When a Σ5(210) grain boundary in Cu with a vacancy at the tight site in a 2-fold supercell is calculated with LDA (SIESTA, on a learned potential's structure, single-ζ), the resistance-area product is 0.178 fΩ m².

When a (11-24) grain boundary in Ru is calculated with LDA (CP2K, unrelaxed, basis: double-ζ polarised, f shell: True, transmission mesh ang: 130), the resistance-area product is 0.769 fΩ m².